First-principles data

Q: What does LDA give for Co₃ZrB₂ [R3̄m]?
A: The D(E) averaged from about 0.4 eV below to about 0.4 eV above EF is 0.567 states/eV per atom.